| formula | space group | system | theory | remark | activation energy for net-transport (not tracer) diffusion of Y along the b axis at 300 °C [eV] | log₁₀ of the b-axis Y diffusivity for net mass transport (not the tracer diffusivity) in cm²/s at 100 °C | log₁₀ of the b-axis Y diffusivity for net mass transport (not the tracer diffusivity) in cm²/s at 300 °C | log₁₀ of the b-axis Y diffusivity for net mass transport (not the tracer diffusivity) in cm²/s at 400 °C |
|---|---|---|---|---|---|---|---|---|
| yttrium monosilicide | #63 | 0.2 at.% Si-rich | RPBE + transition-state theory with r²SCAN vibrations | the same calculation in r2SCAN missed its lab check on diffusion in compounds; a lower path may exist | 2.01 | -32.0 | -22.5 | -19.9 |